When monoclinic NaBi<sub>3</sub>Se<sub>5</sub> [C2/m] is calculated with r²SCAN+rVV10, the crystal density is 6.85 g/cm³, the energy above the lowest-energy combination of other phases is 15 meV/atom and the cohesive energy per atom is 3.09 eV atom⁻¹.
We ran r²SCAN+U+rVV10 on rhombohedral CuFeO<sub>3</sub> [R-3] and found that its crystal density is 5.74 g/cm³ and its energy above the lowest-energy combination of other phases is 29 meV/atom.
We ran r2SCAN meta-GGA on monoclinic NiZr<sub>24</sub>W<sub>7</sub>N<sub>48</sub> [Cm] and found that its crystal density is 7.03 g/cm³ and its cohesive energy per atom is 6.68 eV atom⁻¹.
When tetragonal KRuP [P4/nmm] is calculated with r²SCAN+rVV10, the crystal density is 4.35 g/cm³, the energy above the lowest-energy combination of other phases is 11 meV/atom, the cohesive energy per atom is 4.35 eV atom⁻¹ and the DOS at the Fermi level is 0.19 per eV per atom.
We ran r2SCAN meta-GGA on monoclinic LiSr<sub>2</sub>MgSn<sub>2</sub> [P2<sub>1</sub>/c] and found that its crystal density is 4.22 g/cm³, its energy above the lowest-energy combination of other phases is 8 meV/atom, its cohesive energy per atom is 2.88 eV atom⁻¹ and its DOS at the Fermi level is 0.48 per eV per atom.
We ran r²SCAN+rVV10 on spinel Er<sub>2</sub>MgSe<sub>4</sub> and found that its crystal density is 5.92 g/cm³ and its energy above the lowest-energy combination of other phases is 4 meV/atom.
When cubic Hf<sub>3</sub>Zn<sub>3</sub>N [Fd-3m] is calculated with revTPSS, the crystal density is 11.82 g/cm³ and the DOS at the Fermi level is 0.52 per eV per atom.
We ran r²SCAN+rVV10 on tetragonal In<sub>2</sub>TeSe<sub>4</sub> [I4/m] and found that its crystal density is 5.59 g/cm³, its energy above the lowest-energy combination of other phases is -4 meV/atom and its cohesive energy per atom is 3.13 eV atom⁻¹.
When rhombohedral Dy<sub>3</sub>CrO<sub>6</sub> [R-3] is calculated with r2SCAN meta-GGA, the crystal density is 7.89 g/cm³ and the energy above the lowest-energy combination of other phases is 33 meV/atom.
We ran r2SCAN meta-GGA on tetragonal Mg<sub>36</sub>CoIr<sub>17</sub> [P4/mmm] and found that its crystal density is 7.81 g/cm³, its cohesive energy per atom is 3.79 eV atom⁻¹ and its DOS at the Fermi level is 0.31 per eV per atom.
We ran r2SCAN meta-GGA on Np2Ni3P4 [P-4m2] and found that its crystal density is 9.21 g/cm³, its energy above the lowest-energy combination of other phases is -2 meV/atom, its cohesive energy per atom is 5.05 eV atom⁻¹ and its DOS at the Fermi level is 0.40 per eV per atom.
When monoclinic Pr<sub>2</sub>Pt<sub>6</sub>Ga [C2/m] is calculated with r2SCAN meta-GGA, the crystal density is 14.85 g/cm³, the energy above the lowest-energy combination of other phases is -1 meV/atom and the DOS at the Fermi level is 0.42 per eV per atom.
When tetragonal Pt<sub>8</sub>Al [I4/mmm] is calculated with r2SCAN meta-GGA, the crystal density is 19.49 g/cm³, the energy above the lowest-energy combination of other phases is -13 meV/atom, the cohesive energy per atom is 5.79 eV atom⁻¹ and the DOS at the Fermi level is 0.96 per eV per atom.
We ran r²SCAN+rVV10 on indium(III) arsenide and found that its crystal density is 5.60 g/cm³, its energy above the lowest-energy combination of other phases is -274 meV/atom and its cohesive energy per atom is 3.21 eV atom⁻¹. In the lab, it shows a density of 5.667 g/cm³ (cubic, 300 K) and a cohesive energy of 549 kJ/mol, or 2.85 eV per atom (zinc blende).
We ran r2SCAN meta-GGA on PtTa11N12 [R32] and found that its crystal density is 15.00 g/cm³, its energy above the lowest-energy combination of other phases is 179 meV/atom, its cohesive energy per atom is 7.41 eV atom⁻¹ and its DOS at the Fermi level is 0.14 per eV per atom.
We ran r2SCAN meta-GGA on orthorhombic Zr<sub>2</sub>TaC<sub>2</sub> [Fddd] and found that its crystal density is 8.81 g/cm³, its cohesive energy per atom is 7.74 eV atom⁻¹ and its DOS at the Fermi level is 0.367 per eV per atom.